Computed values

| compound | space group | system | theory | E_vac − E_CBM [eV] |
|---|---|---|---|---|
| As₂BaCa (101̄0) surface | P6̄m2, #187 | Ba-terminated, with 2 As beneath, from the bulk band edges | HSE | 1.44 |